Simulation summary

* ThCoSn [P-62m], (10-10) surface, ending in half a plane of ThCoSn over Sn: r²SCAN outward displacement of the outermost Co atoms relative to the slab centre -0.52 angstrom, outward displacement of the outermost Th atoms relative to the slab centre -0.23 angstrom, outward displacement of the outermost Sn atoms relative to the slab centre 0.12 angstrom
* double perovskite Ba$_{2}$YSbO$_{6}$ (100) surface, O termination above 2 Ba, from the bulk band edges: r²SCAN VBM depth below vacuum 4.35 eV